Relaxed structures from a DFT study of rutile TiO2; (110) film strained 25% of the way to the lattice of IrO2

They can include metastable forms, forms that only their symmetry keeps from distorting, and reference structures, such as a clean host or a free molecule. Many lattices were held, and may come from another functional. Learned potentials proposed many of the starting structures, and made any amorphous part.

A crystal, started in the rutile structure (TiO2), relaxed in r2SCAN+rVV10 while clamped as a (110) film:
{"group": "C2", "cell": {"a": 9.113, "b": 12.012, "c": 6.444, "beta": 134.99}, "sites": [["O", "4c", 0.0545, 0.7484, 0.3045], ["O", "4c", 0.0545, 0.4983, 0.3045], ["O", "4c", 0.0548, 0.9983, 0.3048], ["O", "4c", 0.0548, 0.2484, 0.3048], ["O", "4c", 0.2499, 0.1234, 0.1953], ["O", "4c", 0.25, 0.1234, 0.8046], ["O", "4c", 0.25, 0.8733, 0.1955], ["O", "4c", 0.25, 0.3734, 0.1952], ["Ti", "4c", 0.2453, 0.6231, 0.495], ["Ti", "4c", 0.2465, 0.2481, 0.9945], ["Ti", "4c", 0.2475, 0.9981, 0.9999], ["Ti", "4c", 0.2492, 0.8731, 0.502]]}

A crystal, started in the rutile structure (TiO2), relaxed in LDA while clamped as a (110) film:
{"group": "Cmmm", "cell": {"a": 6.396, "b": 6.397, "c": 2.974}, "sites": [["O", "4g", 0.1956, 0, 0], ["O", "4j", 0, 0.3044, 0.5], ["Ti", "2b", 0, 0.5, 0], ["Ti", "2d", 0, 0, 0.5]]}
